Simulation summary

Compound, Space group, Functional, Result
Bi(HF)(BF4)2F, P21/m, r2SCAN shifted to the HSE06 gap + SOC, onset of direct absorption at 1 per μm 5.95 eV; theoretical onset above band gap 0.02 eV; onset of direct absorption at 10 per μm 5.96 eV; direct absorption at 589 nm 0.00 per μm; efficiency of an ideal solar cell 0.5 μm thick by direct absorption 0.0 %
Rb3RuO3, Cmcm, r2SCAN shifted to the HSE06 gap, refractive index at 589 nm (along a) 1.99; refractive index at 589 nm (along b) 1.90; refractive index at 589 nm (along c) 1.86
Rb3AgMo2O8, P-3m1, DFT (r2SCAN), mean Bader charge (Rb) 0.88 e; mean Bader charge (Ag) 0.77 e; mean Bader charge (Mo) 2.64 e; mean Bader charge (O) -1.09 e
Zr2Pd2InBi, I-42d, DFT (r2SCAN), volume 22.1 Å³ per atom
Ni4Rh3Ir, C2/m, DFT (r2SCAN), plasma frequency 6.23 eV; rms Fermi velocity 4.10 ×10⁵ m/s; resistivity times mean free path 6.04 ×10⁻¹⁶ Ω m²; lowest plasma frequency 5.83 eV; highest plasma frequency 6.52 eV; resistivity times mean free path along best axis 5.62 ×10⁻¹⁶ Ω m²
ScHfAl2, Cmmm, DFT (r2SCAN), plasma frequency 4.13 eV; rms Fermi velocity 4.56 ×10⁵ m/s; resistivity times mean free path 14.1 ×10⁻¹⁶ Ω m²; lowest plasma frequency 4.03 eV; highest plasma frequency 4.23 eV; resistivity times mean free path along best axis 13.0 ×10⁻¹⁶ Ω m²
SrGaAsO, P63mc, r2SCAN shifted to the HSE06 gap, theoretical onset above band gap 0.01 eV; onset of direct absorption at 10 per μm 2.40 eV; direct absorption at 589 nm 0.00 per μm; efficiency of an ideal solar cell 0.5 μm thick by direct absorption 19.0 %
Tl6I3ClF2, C2/m, r2SCAN+rVV10, mean Bader basin volume (Tl) 29.9 Å³; mean Bader basin volume (I) 45.9 Å³; mean Bader basin volume (Cl) 29.4 Å³; mean Bader basin volume (F) 16.1 Å³
K2Y2NpO6, C2/m, DFT (r2SCAN), magnetic moment 0.00 μB per atom
Mg3Zn9Ga2, Immm, DFT (r2SCAN), bulk modulus 70 GPa
Y3Ga5SiO14, P3, DFT (r2SCAN), elastic constant (C11) 187 GPa; elastic constant (C12) 119 GPa; elastic constant (C13) 103 GPa; elastic constant (C33) 313 GPa; elastic constant (C44) 35.5 GPa; elastic constant (C14) 6.9 GPa
Al2Si2O7, C2/m, DFT (r2SCAN), r2SCAN gap without the coupling 6.22 eV
LiLu2Ir, Fm-3m, DFT (r2SCAN), nearest neighbours (Li–Lu) 2.93 Å; nearest neighbours (Lu–Ir) 2.93 Å
MnRu5Ga6, Immm, DFT (r2SCAN), resistivity times mean free path along worst axis 31.1 ×10⁻¹⁶ Ω m²
Sc4CCl5, C2/m, DFT (r2SCAN), wavelength (dip in reflectance) 670 nm; reflectance (dip in reflectance) 26 %
Sr4NiTaO8, Cmmm, r2SCAN+U, volume 13.8 Å³ per atom